First-principles data

CuMnO2F2 (Cmmm) was studied in hybrid DFT (HSE06), where its largest absolute integrated magnetization in any Mn atomic sphere equals 3.20 μ_B and its largest absolute integrated magnetization in any Cu atomic sphere equals 0.32 μ_B.

Cs2KCu2Br6 (No. 12) was studied in hybrid DFT (HSE06), where its largest absolute integrated magnetization in any Cu atomic sphere equals 0.30 μ_B.

Mn2AsPO7 (No. 8) was studied in hybrid DFT (HSE06), where its largest absolute integrated magnetization in any Mn atomic sphere equals 4.22 μ_B.

GeNb3Te6 (No. 62) was studied in hybrid DFT (HSE06), where its largest absolute integrated magnetization in any Nb atomic sphere equals 0.29 μ_B.

Within hybrid DFT (HSE06), Ag2PbInBr8 (No. 10) is found to have a largest absolute integrated magnetization in any Br atomic sphere of 0.17 μ_B and a largest absolute integrated magnetization in any Ag atomic sphere of 0.12 μ_B.

Within hybrid DFT (HSE06), Sr3Al2TiO9 (No. 164) is found to have a largest absolute integrated magnetization in any O atomic sphere of 0.34 μ_B.

Within hybrid DFT (HSE06), CaAg4Br8 (No. 166) is found to have a largest absolute integrated magnetization in any Br atomic sphere of 0.34 μ_B and a largest absolute integrated magnetization in any Ag atomic sphere of 0.21 μ_B.

Within hybrid DFT (HSE06), C6H12Cl2CuN4O4 (No. 14) is found to have a largest absolute integrated magnetization in any Cu atomic sphere of 0.78 μ_B.

Within hybrid DFT (HSE06), NaCo(CO3)(SO4) (P1) is found to have a largest absolute integrated magnetization in any Co atomic sphere of 2.19 μ_B and a largest absolute integrated magnetization in any O atomic sphere of 0.14 μ_B.

Within hybrid DFT (HSE06), hexagonal perovskite Ba3MgIr2O9 is found to have a largest absolute integrated magnetization in any Ir atomic sphere of 0.69 μ_B and a largest absolute integrated magnetization in any O atomic sphere of 0.17 μ_B.

Within hybrid DFT (HSE06), ZnMnWO6 (No. 102) is found to have a largest absolute integrated magnetization in any Mn atomic sphere of 2.61 μ_B.

MnP2O7 (No. 4) was studied in hybrid DFT (HSE06), where its largest absolute integrated magnetization in any Mn atomic sphere equals 2.59 μ_B.